[r²SCAN+rVV10] OH/H-terminated GaN(101̄0) (OH on every top Ga, H on every top N) with 6.1 OH nm⁻² exchanged for Br, 0.99 nm^2 surface supercell: ΔE_vac vs. the unmodified surface (referenced to the potential deep in the slab) = 1.07 eV
[r²SCAN+rVV10] initially clean rutile GeO₂(110) with 1.9 adsorbed HF molecules per nm², 1.07 nm^2 surface supercell (remark: sensitive to the slab's thickness): ΔE_vac vs. the unmodified surface (referenced to the potential deep in the slab) = -0.23 eV
[rev-vdW-DF2//r²SCAN+rVV10] rearranged form of bare monoclinic ZrO2(001), after replacing 5.6 O per nm² by S, 1.07 nm^2 surface supercell (remark: a rebuilt layer, which a real surface needn't reach): ΔE_vac vs. the unmodified surface (referenced to the potential deep in the slab) = 0.80 eV
[rev-vdW-DF2//r²SCAN+rVV10] mixed Cl/F-terminated Ge(100)-(2×1), made from the one-Cl-per-dimer-atom surface by replacing 4.7 Cl per nm² with F, 1.28 nm^2 surface supercell (remark: r2SCAN+rVV10 missed its lab check on level shifts): ΔE_vac vs. the unmodified surface (referenced to the potential deep in the slab) = 0.55 eV
[rev-vdW-DF2//r²SCAN+rVV10] initially bare Si(111), with adatoms and rest atoms (2×2), after adsorbing 3.9 HBr per nm², 1.53 nm² cell (remark: a rebuilt layer, which a real surface needn't reach; r2SCAN+rVV10 missed its lab check on level shifts): ΔE_vac vs. the unmodified surface (referenced to the potential deep in the slab) = 0.33 eV
[r²SCAN+rVV10] H-covered 4H-SiC(0001) face (H:Si = 1:1 in the top layer) after 3.1 H per nm² are replaced by Br, 0.98 nm^2 surface supercell (remark: on the hexagonally stacked one of this polytype's two terraces; this method missed its lab check on level shifts): ΔE_vac vs. the unmodified surface (referenced to the potential deep in the slab) = 0.36 eV
[rev-vdW-DF2//r²SCAN+rVV10] reorganized amorphous SiO₂ surface with OH termination after HF adsorption to a coverage of 4.1 nm⁻², 1.45 nm^2 surface supercell (remark: a rebuilt layer, which a real surface needn't reach; one patch of a glass that a learned potential made): ΔE_vac vs. the unmodified surface (referenced to the potential deep in the slab) = 0.35 eV
[rev-vdW-DF2//r²SCAN+rVV10] reconstructed clean β-Si₃N₄(0001) surface after replacement of 1.3 N atoms per nm² with 3 Br each, 1.50 nm^2 surface supercell (remark: a rebuilt layer, which a real surface needn't reach): ΔE_vac vs. the unmodified surface (referenced to the potential deep in the slab) = 0.16 eV
[HSE06//r²SCAN+rVV10] initially clean GaAs(110) after adsorption of 3.0 H atoms per nm², 1.35 nm^2 surface supercell (remark: r2SCAN+rVV10 missed its lab check on level shifts): ΔE_vac vs. the unmodified surface (referenced to the potential deep in the slab) = -0.07 eV
[RPBE//r²SCAN+rVV10] tetragonal SrTiO₃(001) (SrO termination), clean at the outset, after O→F exchange of 9.9 O per nm² with 2 F per O removed, 1.21 nm^2 surface supercell (remark: a rebuilt layer, which a real surface needn't reach): ΔE_vac vs. the unmodified surface (referenced to the potential deep in the slab) = 1.55 eV
[r²SCAN+rVV10] initially bare bixbyite Y₂O₃(111) after replacing 1.5 O per nm² with S, 1.94 nm^2 surface supercell: ΔE_vac vs. the unmodified surface (referenced to the potential deep in the slab) = 0.99 eV
[RPBE//r²SCAN+rVV10] diamond(100)-(2×1), with one H on each dimer atom, after replacing 7.9 H per nm² by F, 1.01 nm^2 surface supercell (remark: r2SCAN+rVV10 missed its lab check on level shifts): ΔE_vac vs. the unmodified surface (referenced to the potential deep in the slab) = 2.25 eV